Compound; Space group; System; Method; Remark; Result
ordered Ba₀.₇₅Sr₀.₂₅; Cmcm, no. 63; (001) slab, 13.7 Å thin film; HSE12s; doubtful: it includes the strain energy of another functional's geometry; surface energy per unit area 0.3 J m⁻²
ScRuSi; P-62m; Ga substituting for Si (9-fold site), 1 in 9; PET-MAD-S 1.6 (machine-learned potential); -; energy of substitution 0.6 eV
Rb3TaS2Se2; Fmm2; As substituting for S, 25% As; r²SCAN; -; "computed widest band gap in the vicinity of the Fermi level 1.546 eV; computed energy of the lowest unoccupied state relative to the highest occupied state 0.328 eV"
BaCaAg₂TeSF₂; Imm2, no. 44; -; r²SCAN; -; computed E_g 1.7 eV